Calculations on Li$_{2}$RaSnS$_{4}$ [I-42m] with r²SCAN yield a ρ of 4.04 g/cc, a ΔE vs. competing phases of -26 meV/atom and a cohesive energy of the solid of 3.88 eV per atom.

With r²SCAN, we obtain for LuPdAl [Pnma] a ρ of 9.06 g/cc, a ΔE vs. competing phases of -51 meV/atom, a cohesive energy of the solid of 4.92 eV per atom and a DOS(E$_{F}$) of 0.38 per eV per atom.